DFT results

Al(dmap)(CH3)2 adsorbed on Al/Cu-terminated η2-CuAl(001) (axes b < c < a), dmap: 1-dimethylamino-2-propoxide by RPBE//rev-vdW-DF2 (remark: the same calculation in rev-vdW-DF2 missed its lab check) → adsorption energy (negative if bound) -0.21 eV, formation energy (against Al(s), CH4(g), H2O(g), NH3(g) and H2(g)) 5.60 eV
MoCp2Cl2 adsorbed on Mo(110) precovered with 3.4 C2H5 per nm², slab cell with a surface area of 1.75 nm² by optB88-vdW//rev-vdW-DF2 (remark: the same calculation in rev-vdW-DF2 missed its lab check on clean surfaces; an adsorbed state may be short-lived; it may split as it lands) → adsorption energy (negative if bound) -2.38 eV, change in adsorption energy from the clean surface (positive if weaker) 0.71 eV
ZrCl4 adsorbed on GaAs(100)-(2×2), ending in As dimers with one H each, undissociated, 0.78 molecules/nm² by RPBE-D3//r²SCAN+rVV10 (remark: not checked against measurements) → adsorption energy (negative if bound) -0.85 eV
WF6 on clean Re(0001), undissociated, 0.95 molecules/nm² by rev-vdW-DF2 (remark: the same calculation in r2SCAN+rVV10 missed its lab check; partly dissociated, with a bond stretched by over 18%; at best metastable, as a reacted form is lower in r2SCAN+rVV10) → adsorption energy (negative if bound) -0.71 eV
CO on CO-precovered Ir(211) (precoverage 9.1 nm⁻²), slab cell with a surface area of 1.09 nm² by RPBE//rev-vdW-DF2 (remark: the same calculation in rev-vdW-DF2 missed its lab check on clean surfaces) → adsorption energy (negative if bound) -0.88 eV, change in adsorption energy from the clean surface (positive if weaker) 1.26 eV
CF2 adsorbed on bare amorphous HfO2, coverage 0.84 per nm², intact by HSE06-D3//r²SCAN+rVV10 (remark: not checked against measurements; one small patch, and a learned potential made the glass; at best metastable, as a reacted form is lower in r2SCAN+rVV10) → adsorption energy (negative if bound) -2.23 eV
Ti(NMe2)4 adsorbed on a free monolayer of WS2, undissociated, 0.72 molecules/nm² by r²SCAN+rVV10 (remark: not checked against measurements) → adsorption energy (negative if bound) -0.68 eV
Ni(Me-amd)2 adsorbed on Ni/Si-terminated NiSi(111) precovered with 7.8 Ni per nm², 1.54 nm² cell, Me-amd: N,N'-dimethylacetamidinate by r²SCAN+rVV10//rev-vdW-DF2 (remark: the same calculation in rev-vdW-DF2 missed its lab check on clean surfaces; the surface itself rearranges) → adsorption energy (negative if bound) -4.92 eV, change in adsorption energy from the clean surface (positive if weaker) 0.42 eV